Simulation summary

formula	symmetry	theory	remark	net moment [μB/atom]
Pb7CuSn8Te16	P1, #1	HSEsol	-	0.00
Fe2Ge3O8	P43212	r2SCAN+U	-	0.00
BN4S4F3	P2_1/c, #14	r2SCAN+rVV10	-	0.00
Li2B2Se5	Cmcm, #63	r2SCAN+rVV10	-	0.00
CsRb2Sb2Cl9	P-3m1, #164	r2SCAN+rVV10	-	0.00
LiLa3Te4	I4/mmm, #139	r2SCAN+rVV10	-	0.00
CuMoO4-III	P-1	DFT-r2SCAN	-	0.00
Zr3NiO	Cmcm, #63	DFT-r2SCAN	-	0.00
Ta7S12	C2/m, #12	r2SCAN+rVV10	the magnetic order is undecided	0.03
ScHf3	P6_3/mmc, #194	DFT-r2SCAN	-	0.00
Er2Mo3Si4	P2_1/c, #14	DFT-r2SCAN	4f moments left out	0.00
ZrNi2Zn3	P6/mmm, #191	DFT-r2SCAN	-	0.00
YReB4	Pbam	r2SCAN+rVV10	-	0.00
ZrNbTe4	C2/m	r2SCAN+D4	the magnetic order is undecided	0.03
HfSe	P4/nmm, #129	DFT-r2SCAN	-	0.00
CaB2C4	Amm2, #38	r2SCAN+rVV10	-	0.00
BaGa3Sn	I4mm, #107	DFT-r2SCAN	-	0.00
La5Pb4	Pnma	r2SCAN+rVV10	the magnetic order is undecided	0.08
NaCa7Ta32O88	P312, #149	DFT-r2SCAN	-	0.00
Sr2AlO3Br	P4/nmm, #129	DFT-r2SCAN	-	0.00
La3MnN5	I4/mcm, #140	r2SCAN+rVV10	-	0.11
CuScSeS	C2/m	r2SCAN+rVV10	-	0.00
RbIn3S5	P2/m, #10	r2SCAN+rVV10	-	0.00
CuP10	P-1, #2	r2SCAN+rVV10	-	0.00
Ni3Cu4Zn	C2/m, #12	DFT-r2SCAN	the magnetic order is undecided	0.00
Mn6AlSi	P4/mmm	DFT-r2SCAN	-	0.38
HfTaTc2	Fm-3m, #225	DFT-r2SCAN	-	0.00
SrInAlSe4	P4/nbm, #125	r2SCAN+rVV10	-	0.00
PbTe3	P-42_1m, #113	HSE06+D3	-	0.00
CsTmW2O8	P-3m1, #164	DFT-HSE06	4f moments left out	0.00
MoPt2Si3	Pmc21	DFT-r2SCAN	-	0.00
Mo2PtP	C2/m, #12	DFT-r2SCAN	-	0.00